crystal	symmetry	method	incompressibility [GPa]
RaAgSCl	P4/nmm, No. 129	PBEsol	44
Zn3PbTe4	Pm-3m, No. 221	PBEsol	57
Na2BiFeO4	P2/m, No. 10	MACE-MPA-0 (machine-learned potential)	89
Pb3S2Br2	C2/m	MACE-MPA-0 (machine-learned potential)	14